Calculated properties

At the r2SCAN+rVV10 level, La3Sb2Te [Immm] (element: Sb) shows an isomer shift range δ_max − δ_min over the ¹²¹Sb sites of 0.00 mm/s and a quadrupole coupling eQV_zz of ¹²¹Sb of 0.50 mm/s.